Simulation summary

With r²SCAN, we obtain for tetragonal ordered Hg0.5Zn0.5S0.75Te0.25 in #99 a D_calc of 7.100 g/cc, a mean nearest-neighbour distance of 2.486 Å, a unit-cell edge length a of 3.701 Å, a unit cell dimension c of 12.91 Å and an average first-shell bond length around the Zn site of 2.646 Å.
Calculations on Zr3B2 in P4/mbm with r²SCAN yield a D_calc of 6.460 g/cc, a mean nearest-neighbour distance of 2.282 Å, a unit-cell edge length a of 6.526 Å, a unit cell dimension c of 3.565 Å and an average first-shell bond length around the Zr site of 2.766 Å.
With r2SCAN+rVV10, we obtain for rhombohedral Al2B5N4Sb3 in #160 a D_calc of 5.032 g/cc, a mean nearest-neighbour distance of 1.834 Å, a unit-cell edge length a of 3.027 Å, a unit cell dimension c of 66.05 Å and an average first-shell bond length around the Sb site of 2.251 Å.
Calculations on Ta6ZnAu in P4/mmm with r²SCAN yield a D_calc of 16.07 g/cc, a mean nearest-neighbour distance of 2.821 Å, a unit-cell edge length a of 3.359 Å, a unit cell dimension c of 24.69 Å and a mean bond length between the Zn site and its 14 nearest neighbours of 2.993 Å.
With GGA-PBEsol, we obtain for tetragonal Y2ZnSi in #123 a D_calc of 5.341 g/cc, a mean nearest-neighbour distance of 3.016 Å, a unit-cell edge length a of 4.842 Å, a unit cell dimension c of 3.597 Å and a mean bond length between the Y site and its 14 nearest neighbours of 3.216 Å.
With r²SCAN, we obtain for rhombohedral SrMgAg4Sn2 in #166 a D_calc of 7.223 g/cc, a mean nearest-neighbour distance of 2.827 Å, a unit-cell edge length a of 4.756 Å, a unit cell dimension c of 27.49 Å and an average first-shell bond length around the Ag site of 3.019 Å.
With r²SCAN, we obtain for tetragonal Zr3P in #82 a D_calc of 6.376 g/cc, a mean nearest-neighbour distance of 2.715 Å, a unit-cell edge length a of 10.90 Å, a unit cell dimension c of 5.338 Å and a mean bond length between the P site and its 9 nearest neighbours of 2.789 Å.
Calculations on hexagonal Mg2In2O5 in #194 with r²SCAN yield a D_calc of 5.103 g/cc, a mean nearest-neighbour distance of 2.018 Å, a unit-cell edge length a of 3.447 Å, a unit cell dimension c of 22.65 Å and an average first-shell bond length around the In site of 2.160 Å.
Calculations on tetragonal Cs2N3I in #127 with r²SCAN yield a D_calc of 3.938 g/cc, a mean nearest-neighbour distance of 2.348 Å, a unit-cell edge length a of 6.561 Å, a unit cell dimension c of 8.516 Å and a mean bond length between the I site and its 18 nearest neighbours of 4.248 Å.
With r²SCAN, we obtain for CaPb2 in R-3m a D_calc of 7.395 g/cc, a mean nearest-neighbour distance of 3.162 Å, a unit-cell edge length a of 4.671 Å, a unit cell dimension c of 16.20 Å and a mean bond length between the Pb site and its 7 nearest neighbours of 3.239 Å.
Calculations on rhombohedral Y2CoCrO6 in #148 with GGA-PBEsol yield a D_calc of 6.213 g/cc, a mean nearest-neighbour distance of 1.966 Å, a unit-cell edge length a of 5.366 Å, a unit cell dimension c of 12.37 Å and a mean bond length between the Y site and its 9 nearest neighbours of 2.484 Å.
Calculations on orthorhombic NbCr5Mo6 in #71 with r²SCAN yield a D_calc of 9.125 g/cc, a mean nearest-neighbour distance of 2.583 Å, a unit-cell edge length a of 4.300 Å, a b-axis lattice constant of 6.090 Å, a unit cell dimension c of 12.91 Å and a mean bond length between the Cr site and its 8 nearest neighbours of 2.628 Å.
With r²SCAN, we obtain for tetragonal Pd5CuAg4 in #123 a D_calc of 10.99 g/cc, a mean nearest-neighbour distance of 2.754 Å, a unit-cell edge length a of 2.820 Å, a unit cell dimension c of 19.51 Å and an average first-shell bond length around the Ag site of 2.924 Å.
With r²SCAN, we obtain for trigonal In5GaP3Sb3 in #156 a D_calc of 5.194 g/cc, a mean nearest-neighbour distance of 2.614 Å, a unit-cell edge length a of 4.354 Å, a unit cell dimension c of 21.46 Å and a mean bond length between the P site and its 4 nearest neighbours of 2.585 Å.
Calculations on Y4Au2InGa in R-3m with r²SCAN yield a D_calc of 8.068 g/cc, a mean nearest-neighbour distance of 3.081 Å, a unit-cell edge length a of 5.140 Å, a unit cell dimension c of 25.21 Å and a mean bond length between the Au site and its 14 nearest neighbours of 3.364 Å.
Calculations on AlIn in Fdd2 with GGA-PBEsol yield a D_calc of 5.520 g/cc, a mean nearest-neighbour distance of 2.882 Å, a unit-cell edge length a of 10.49 Å, a b-axis lattice constant of 10.60 Å and a unit cell dimension c of 6.136 Å.
With r²SCAN, we obtain for cubic CdHfPd2 in #225 a D_calc of 12.10 g/cc, a mean nearest-neighbour distance of 2.821 Å, a unit-cell edge length a of 6.516 Å and a mean bond length between the Cd site and its 8 nearest neighbours of 2.821 Å.
In the lab, Cu3Au (Pm-3m) shows a = 3.74 Å (ordered cubic). Calculations on auricupride (Cu3Au) with GGA-PBEsol yield a D_calc of 12.39 g/cc, a mean nearest-neighbour distance of 2.638 Å, a unit-cell edge length a of 3.731 Å and a mean bond length between the Au site and its 12 nearest neighbours of 2.638 Å.
With rev-vdW-DF2, we obtain for orthorhombic LiO2Br in #63 a D_calc of 3.344 g/cc, a mean nearest-neighbour distance of 1.827 Å, a unit-cell edge length a of 5.438 Å, a b-axis lattice constant of 7.066 Å, a unit cell dimension c of 6.145 Å and a mean bond length between the Br site and its 2 nearest neighbours of 1.763 Å.
With GGA-PBEsol, we obtain for hexagonal CdCeCu2 in #194 a D_calc of 8.470 g/cc, a mean nearest-neighbour distance of 2.701 Å, a unit-cell edge length a of 4.546 Å, a unit cell dimension c of 8.315 Å and a mean bond length between the Cd site and its 6 nearest neighbours of 2.737 Å.
With GGA-PBEsol, we obtain for Mn5Fe4Ni in P4/mmm a D_calc of 8.502 g/cc, a mean nearest-neighbour distance of 2.408 Å, a unit-cell edge length a of 2.789 Å, a unit cell dimension c of 13.98 Å and a mean bond length between the Ni site and its 14 nearest neighbours of 2.611 Å.
With r²SCAN, we obtain for orthorhombic Cu2ZnTiS2Se2 in #39 a D_calc of 4.693 g/cc, a mean nearest-neighbour distance of 2.299 Å, a unit-cell edge length a of 7.650 Å, a b-axis lattice constant of 7.837 Å and a unit cell dimension c of 10.92 Å.
Calculations on monoclinic Rh2Pt2Cu3 in #12 with r²SCAN yield a D_calc of 13.93 g/cc, a mean nearest-neighbour distance of 2.601 Å, a unit-cell edge length a of 11.37 Å, a b-axis lattice constant of 2.702 Å, a unit cell dimension c of 6.567 Å and an angle β between the conventional lattice vectors a and c of 111.6 deg.
Calculations on monoclinic CoNi2Ge4 in #12 with r²SCAN yield a D_calc of 7.909 g/cc, a mean nearest-neighbour distance of 2.369 Å, a unit-cell edge length a of 11.78 Å, a b-axis lattice constant of 3.089 Å, a unit cell dimension c of 5.987 Å and an angle β between the conventional lattice vectors a and c of 115.8 deg.